gas-phase dissociative electron attachment e⁻ + MoO2(NMe2)2 → MoO(NMe2)2 + O⁻
functional: ωB97M-V//ωB97X-D3(BJ)
remark: not checked against measurements
thermochemical threshold energy at 0 K: 5.00 eV

the gas-phase dissociative electron attachment e⁻ + SnF(dmamp) → SnF⁻ + dmamp, dmamp: 1-dimethylamino-2-methyl-2-propoxo
functional: ωB97M-V//ωB97X-D3(BJ)
remark: not checked against measurements
thermochemical threshold energy at 0 K: 3.28 eV

gas-phase dissociative electron attachment e⁻ + Ti(NMe2)2(OH) → Ti(NMe2)(OH)⁻ + NMe2
functional: B2GP-PLYP-D3(BJ)//ωB97X-D3(BJ)
remark: not checked against measurements; spin-contaminated
thermochemical threshold energy at 0 K: 3.38 eV

gas-phase dissociative ionization e⁻ + SnH3(OSiMe3) → SnH2(OSiMe3) + H⁺ + 2 e⁻
functional: PBE0-D3(BJ)//ωB97X-D3(BJ)
remark: not checked against measurements
thermochemical threshold energy at 0 K: 16.66 eV

O⁻ production by DEA to gas-phase SOBr2 with SBr2 as the neutral fragment
functional: PBE0-D3(BJ)//ωB97X-D3(BJ)
remark: not checked against measurements
thermochemical threshold energy at 0 K: 2.87 eV

gas-phase ion-pair formation e⁻ + BMe2(StBu) → BMe(StBu)⁺ + CH3⁻ + e⁻
functional: PBE0-D3(BJ)//ωB97X-D3(BJ)
remark: not checked against measurements
thermochemical threshold energy at 0 K: 10.18 eV

gas-phase ion-pair formation e⁻ + SiMe2(CF3) → SiMe2⁺ + CF3⁻ + e⁻
functional: PBE0-D3(BJ)//ωB97X-D3(BJ)
remark: not checked against measurements
thermochemical threshold energy at 0 K: 8.81 eV

gas-phase electron–YBr3 collision process yielding the YBr2⁺ fragment ion, a neutral Br atom and 2 free electrons
functional: B2GP-PLYP-D3(BJ)//ωB97X-D3(BJ)
remark: not checked against measurements
thermochemical threshold energy at 0 K: 11.16 eV